Simulation summary

tetragonal VMo7 (P4/mmm), W_{Mo} center (site 2 of 4), on 1 of 28 sublattice sites; DFT-PBEsol; density of states within about 0.4 eV of the Fermi level 0.562 states/eV per atom
orthorhombic CoAl2TeO8 (Cmmm), (100) face, 9.2 Å thick; DFT-HSE06 (remark: doubtful); calculated band gap 0.27 eV
monoclinic HfZr5N5 (C2/m); PET-OMat-S (machine-learned potential); volume 13.2 Å³/atom
rhombohedral Hf4Zr3C7 (R-3m), Zr_{Hf}^{0} center (site 1 of 2), 42 atoms per supercell; r2SCAN+SOC; density of states within about 0.4 eV of the Fermi level 0.130 states/eV per atom
monoclinic Ga4Se3S (C2/m), nanosheet, 2-layer-thick film; HISS+SOC (remark: doubtful); mean electron effective mass 0.36 m_e
monoclinic InGaAl4Sb6 (Pm), V_{Ga}^{0} center, 48 atoms per supercell; DFT-HSE06; calculated widest gap near the Fermi level 0.793 eV; net spin moment of the cell 1 μB; largest spin moment on one atom 0.179 μB
16H polytype of cadmium iodide (P63mc), nanosheet, 3-layer-thick film; DFT (LDA); ionization energy 6.37 eV
Zr2C (R-3m), (11-20) surface, 8.3 Å film; DFT-r2SCAN; surface energy 2.55 J/m2
monoclinic Hf2Zr2S7Se (Cm), nanosheet, 2-layer-thick film; r2SCAN+D3(BJ); cleavage energy 0.35 J/m2
Ruddlesden-Popper Ba2ZrO4 (I4/mmm), S_{O} center (next to 2 Zr), on 1 of 20 sublattice sites; DFT-r2SCAN; calculated widest gap near the Fermi level 3.305 eV; calculated gap between filled and empty levels 3.305 eV
rhombohedral Hf3Ti4C2N5 (R3m), Zr_{Hf} center (site 2 of 3), 11.1% Zr substitution; DFT-PBEsol; density of states within about 0.4 eV of the Fermi level 0.326 states/eV per atom
tetragonal Rh3Ni (I4/mmm), (100) face, 5.6 Å thick; optPBE-vdW; work function 5.15 eV
tetragonal Mg12Zn2AlGa (P4/mmm); DFT-r2SCAN; formation energy -0.02 eV/atom
monoclinic Ge6Si5C (Pm), Bi_{Ge} center (site 2 of 6), on 1 of 12 sublattice sites; DFT-PBEsol; density of states within about 0.4 eV of the Fermi level 0.138 states/eV per atom
tetragonal WPd4 (I4/m), (001) face, 7.6 Å thick; HISS+SOC; work function 4.90 eV
PtAg (P-3m1); DFT-PBEsol; density of states within about 0.2 eV of the Fermi level 0.693 states/eV per atom; mean Fermi velocity 5.205 10⁵ m/s